First-principles data

[HSE06 hybrid DFT] β-gallium oxide (C2/m, #12), nitrogen interstitial defect, total magnetic moment 1 μB for q = 0 and 0 μB for q = -1, metastable configuration at q = -1 (remark: the host also self-traps holes; such values missed their lab check): full width at half maximum of the emission band at 0 K for hole capture at charge -1 = 0.55 eV
[HISS] alpha-quartz silica, gallium replacing silicon, total spin moment of 1 μB in the 0 charge state and 0 μB in the -1 charge state (remark: such values missed their lab check): FWHM at 0 K of the luminescence from electron capture by a centre of charge 0 = 0.74 eV
[DD-r²SCAN] 4H-silicon carbide, nickel replacing silicon, hexagonal Si site, spin moment 3 μB in charge state -1 and 2 μB in charge state -2 (remark: such values missed their lab check): FWHM at 0 K of the luminescence from electron capture by a centre of charge -1 = 0.37 eV, full width at half maximum of the emission band at 0 K for hole capture at charge -2 = 0.36 eV
[r2SCAN meta-GGA] beta-silicon nitride (P63/m, #176), defect pair of a missing nitrogen atom and a silicon antisite on the nitrogen site, at N sites with 3 Si neighbors (average 1.73 Å) and 3 Si neighbors (average 1.74 Å), spin moment 1 μB in the +1 charge state and 0 μB in the 0 charge state, with the +1 charge state in a metastable structure (remark: such values missed their lab check): FWHM at 0 K of the luminescence from electron capture by a centre of charge +1 = 0.57 eV
[DD-r²SCAN] monoclinic hafnium oxide, arsenic replacing oxygen, on O bonded to 3 Hf at 2.08 Å on average, magnetization 0 μB per cell at charge +1 and 1 μB per cell at charge 0 (remark: it has rearranged away from the named sites; a lower electronic state was found; one charge is never the lowest (negative U); the host also self-traps holes; such values missed their lab check): full width at half maximum of the emission band at 0 K for hole capture at charge 0 = 0.46 eV
[HSE06 hybrid DFT] diamond-cubic Ge (Fd-3m), Sb on Ge's site next to a vacancy of Ge, net spin 2 μB at charge -1 and 1 μB at charge -2 (remark: the spin is unsure; depends on the cell's size; such values missed their lab check): FWHM at 0 K of the luminescence from electron capture by a centre of charge -1 = 0.06 eV, full width at half maximum of the emission band at 0 K for hole capture at charge -2 = 0.05 eV
[DD-r²SCAN] silicon-I, substitutional vanadium, total spin moment of 1 μB in the 0 charge state and 2 μB in the -1 charge state (remark: the spin is unsure; such values missed their lab check): FWHM at 0 K of the luminescence from electron capture by a centre of charge 0 = 0.07 eV, full width at half maximum of the emission band at 0 K for hole capture at charge -1 = 0.07 eV
[DD-r²SCAN] zinc-blende indium phosphide (F-43m, #216), gold replacing indium, total spin moment of 1 μB in the -1 charge state and 0 μB in the -2 charge state (remark: such values missed their lab check): FWHM at 0 K of the luminescence from electron capture by a centre of charge -1 = 0.12 eV, full width at half maximum of the emission band at 0 K for hole capture at charge -2 = 0.11 eV
[HISS] wurtzite GaN (P63mc), Tc on Ga's site, net spin 1 μB at charge +1 and 0 μB at charge 0 (remark: such values missed their lab check): FWHM at 0 K of the luminescence from electron capture by a centre of charge +1 = 0.45 eV, full width at half maximum of the emission band at 0 K for hole capture at charge 0 = 0.45 eV
[DD-r²SCAN] diamond (carbon), substitutional hafnium, total spin moment of 1 μB in the +1 charge state and 0 μB in the 0 charge state (remark: such values missed their lab check): FWHM at 0 K of the luminescence from electron capture by a centre of charge +1 = 0.24 eV, full width at half maximum of the emission band at 0 K for hole capture at charge 0 = 0.24 eV
[HISS] monoclinic ZrO2 (P21/c), interstitial H, net spin 1 μB at charge 0 and 0 μB at charge -1, in a metastable form at charge -1 (remark: one charge is never the lowest (negative U); a lower electronic state was found; the host also self-traps holes; such values missed their lab check): full width at half maximum of the emission band at 0 K for hole capture at charge -1 = 0.51 eV